With r2SCAN meta-GGA, we obtain for Li3 Mg4 Pt2 Sr1 (R-3m) a magnetization M of 0.00 μ_B/atom.